First-principles data

tetragonal BaIn3Bi (1 0 0) surface in I4mm, No. 107, 9.8 Å slab by HISS (remark: doubtful: it includes the strain energy of another functional's geometry) -> γ_surf 0.35 J/m²
monoclinic CaGeO3 (0 0 1) surface in C2/c, No. 15, 8.0 Å slab by PBEsol -> γ_surf 0.98 J/m²
rhombohedral Y2ScAlO6 (11-20) surface in R-3, No. 148, 8.2 Å slab by r2SCAN -> γ_surf 1.31 J/m²
tetragonal Al2BAs3 (1 0 0) surface in I-4m2, No. 119, 3.8 Å slab by LDA (remark: doubtful: it includes the strain energy of another functional's geometry) -> γ_surf 0.74 J/m²